Calculated properties

Task: estimate the HSE06@PBE result for PbCd₂S₃ in No. 9 (-3.6% uniaxial strain along [010], other dimensions held).
Answer: calculated direct gap E_g,dir 2.626 eV

Task: estimate the PET-OMat-S (machine-learned potential) result for SnSiGe2 in R3m (-1% biaxial strain in the (10-10) plane).
Answer: energy relative to the unstrained structure 2.024 meV/atom and mean biaxial stress (tension positive) -1.240 GPa

Task: estimate the r2SCAN result for Rb₄Cr₅O₁₂ in No. 1.
Answer: net magnetic moment μ 0.48 μB per atom

Q: What does PET-OMat-S (machine-learned potential) give for BaTiPCl in No. 160?
A: The V/N is 25.0 Å3/atom.

Q: What does PBEsol give for Sr2TaSnO6 in C2/m?
A: The D(E) averaged from about 0.2 eV below to about 0.2 eV above E_F is 0.213 states/eV per atom.

Q: What does r2SCAN give for HfTaNb₂Si₄ in No. 47 (remark: doubtful: it includes the strain energy of another functional's geometry)?
A: The ΔE_f is -0.33 eV per atom.

Q: What does PBE give for GaAlNP in No. 156 (remark: without LO-TO splitting)?
A: The highest Γ-point phonon frequency is 526 cm⁻¹.

Q: What does r2SCAN give for AuTlTe₂ in No. 119 (-2.25% biaxial strain in the (001) plane)?
A: The D(E) averaged from about 0.2 eV below to about 0.2 eV above E_F is 0.509 states/eV per atom, the ⟨v_F⟩ is 6.153 10⁵ m/s, the energy relative to the unstrained structure is 3.266 meV/atom and the mean biaxial stress (tension positive) is -0.822 GPa.